{"compound": "Fe₈Al", "space_group": "I4/mmm", "system": "(310)-oriented surface", "method": "DFT-r2SCAN", "surface energy [J/m^2]": 2.38}
{"compound": "Ga2Te5", "space_group": "I4/m", "system": "(100) surface", "method": "r²SCAN+rVV10", "surface energy [J/m^2]": 0.33}
{"compound": "Ho3Er3MnBi2", "space_group": "P-62m", "system": "(10-10) surface", "method": "DFT-r2SCAN", "surface energy [J/m^2]": 0.90}
{"compound": "Sm₂BeGa₂O₇", "space_group": "P4̄2₁m", "system": "(110)-oriented surface", "method": "DFT-r2SCAN", "surface energy [J/m^2]": 1.47}
{"compound": "dirubidium trimolybdate", "space_group": "C2/c", "system": "(110)-oriented surface", "method": "DFT-r2SCAN", "surface energy [J/m^2]": 0.17}
{"compound": "CsPI₃", "space_group": "P2₁/c", "system": "(111̄)-oriented surface", "method": "r²SCAN+rVV10", "remark": "perhaps lowered by a distortion", "surface energy [J/m^2]": 0.15}
{"compound": "Ba₂YInTe₅", "space_group": "Cmc2₁", "system": "(010)-oriented surface", "method": "DFT-r2SCAN", "surface energy [J/m^2]": 0.30}
{"compound": "Mg₄Ti₅OsO₁₆", "space_group": "P1", "system": "(112̄)-oriented surface", "method": "DFT-r2SCAN", "remark": "may be polar", "surface energy [J/m^2]": 1.19}